compound, symmetry, case, theory, result
BaSr2ZnF8, P2/m, -, DFT (r2SCAN), lattice parameter along the a axis 4.239 Å; b-axis length 7.946 Å; unit cell dimension c 5.619 Å
SiO2, C2, "substitutional Se impurity at the Si site (site 4 of 4), 12.5% Se doping", DFT (PBEsol), lattice parameter along the a axis 7.725 Å; b-axis length 11.25 Å; unit cell dimension c 4.880 Å; average bond length at the dopant site (4 nearest neighbors) 1.849 Å; relative variation of the volume per atom -2.909 %